| formula | symmetry | functional | result |
|---|---|---|---|
| SnRh15Ti4 | P4/mmm, #123 | r2SCAN | Ti 3d PDOS at EF (states/eV/Ti atom) 0.76; Rh 4d PDOS at EF (states/eV/Rh atom) 0.71; Sn 5s PDOS at EF (states/eV/Sn atom) 0.10; Sn 5p PDOS at EF (states/eV/Sn atom) 0.20 |
| Mg2Tl3Br7 | Cmmm, #65 | r2SCAN+rVV10 | electron effective mass 0.48 m_0 |
| Co2RbSbBr8 | R-3, #148 | r2SCAN+U+rVV10 | distance to the convex hull 70 meV/atom; density ρ 4.28 g/cc; formation enthalpy with spin-orbit coupling -0.839 eV/atom |
| Sc5NS4 | I4/mmm | r2SCAN | plasma energy 4.70 eV; root mean square (RMS) electron velocity on the Fermi surface 6.00 ×10⁵ m/s; λ × ρ0 13.8 ×10⁻¹⁶ Ω m²; plasma frequency along the direction where it is lowest 2.80 eV; maximum plasma frequency 5.41 eV; product of resistivity and electron mean free path along the most favourable axis 10.7 ×10⁻¹⁶ Ω m² |
| TiCu5Sn2 | P4/mmm | r2SCAN | bulk elastic modulus 129 GPa |
| Al2SrAs2 | P2/m, #10 | r2SCAN | average Bader volume per Sr atom 19.7 Å3; average Bader volume per Al atom 11.4 Å3; average Bader volume per As atom 38.4 Å3 |
| BiRb3Cl6 | P21/c, #14 | r2SCAN+rVV10 | mh* (∥ b) 5.1 m_0; hole effective mass at 11° from the normal to the ab plane 5.5 m_0; hole effective mass mh* at 11° from [100] 6.9 m_0 |
| MgCuAu4Zn2 | R-3m | r2SCAN | L* value 85; CIELAB a* 11; b* -2; C* (CIELAB color) 11 |